First-principles data

According to r²SCAN+rVV10, Sn1 Te4 V1 (C2/m) has a magnetization M of 0.0 μ_B/atom. At the r²SCAN+U shifted to the HSE06 gap level, Mn1 O6 Sc2 V1 (P1) shows a refractive index at 589 nm in a direction 45° from the b axis of 2.22, a refractive index at 589 nm in a direction 47° from the b axis of 2.38 and a n at 589 nm along the indicatrix axis 38° from the crystallographic c axis of 2.54.